First-principles data

| compound | case | functional | remark | result |
|---|---|---|---|---|
| the gas-phase ligand exchange WCl5 + SiH(CH3)3 → WHCl4 + SiCl(CH3)3 | - | ωB97X-D3(BJ) | - | length of the newly formed W–H bond in the first product 1.68 Å; Mayer bond order of the new W-H bond in the first product 0.93; net atomic charge of W in the first product by Hirshfeld partitioning 0.49 e; r_Si–Cl (new bond in product 2) 2.08 Å; Mayer's bond order for the new silicon-chlorine bond in the second-listed product 1.09; Hirshfeld (stockholder) charge on the second product's Si atom 0.39 e |
| transition state of the gas-phase abstraction WH2Cp2 + H → WHCp2 + H2 | S = 1/2 pathway | ωB97X-D3(BJ) | - | breaking tungsten–hydrogen bond distance 1.97 Å; W–H Mayer BO (bond being broken) 0.29; forming H–H bond length 0.84 Å; Mayer bond order of the forming H-H bond 0.67 |
| gas-phase ligand exchange between WCl6 and Si2H6 to form WHCl5 and SiH3SiH2Cl | - | ωB97X-D3(BJ) | - | length of the newly formed W–H bond in the first product 1.65 Å; Mayer bond order of the new W-H bond in the first product 0.87; net atomic charge of W in the first product by Hirshfeld partitioning 0.53 e; r_Si–Cl (new bond in product 2) 2.06 Å; Mayer's bond order for the new silicon-chlorine bond in the second-listed product 1.11; q(Si) (Hirshfeld, reaction site, second product) 0.25 e |
| gaseous WH2⁻ | sextet, anion of: tungsten dihydride | ωB97X-D3(BJ) | - | center-to-ligand W-H separation 1.887 Å; H–W–H interatomic angle 179 deg |
| gas-phase ligand exchange between WCl5 and Si2H6 to form WHCl4 and SiH3SiH2Cl | - | ωB97X-D3(BJ) | - | length of the newly formed W–H bond in the first product 1.68 Å; Mayer bond order of the new W-H bond in the first product 0.93; net atomic charge of W in the first product by Hirshfeld partitioning 0.49 e; r_Si–Cl (new bond in product 2) 2.06 Å; Mayer's bond order for the new silicon-chlorine bond in the second-listed product 1.11; q(Si) (Hirshfeld, reaction site, second product) 0.25 e |
| the gas-phase reaction WCl5 + SiH(NH2)3 → WHCl4 + SiCl(NH2)3 | second reactant: a molecular model of a hydride on nitride; surface modeled: silicon nitride | ωB97X-D3(BJ) | - | length of the newly formed W–H bond in the first product 1.68 Å; Mayer bond order of the new W-H bond in the first product 0.93; net atomic charge of W in the first product by Hirshfeld partitioning 0.49 e; r_Si–Cl (new bond in product 2) 2.07 Å; Mayer's bond order for the new silicon-chlorine bond in the second-listed product 1.10; Hirshfeld (stockholder) charge on the second product's Si atom 0.44 e |
| gaseous WHF2 | name: difluorohydridotungsten | ωB97X-D3(BJ) | a ground state's spin is unsure | W–H separation 1.723 Å; center-to-ligand W-F separation 1.873 Å; F–W–F interatomic angle 126 deg; θ_F-W-H 117 deg |
| gas-phase silylation WH2Cp2 + Si2H6 → WH(SiH3)Cp2 + SiH4 | - | ωB97X-D3(BJ) | - | R_W–H (reacting bond in reactant 1) 1.70 Å; first-reactant Mayer bond order for the W–H bond that undergoes reaction 0.90; W Hirshfeld charge (first reactant) 0.17 e; length of the reacting Si–Si bond in the second reactant 2.33 Å; Mayer bond index of the reacting Si–Si bond of the second reactant 0.95; Hirshfeld charge of the reacting Si atom in the second reactant 0.2 e |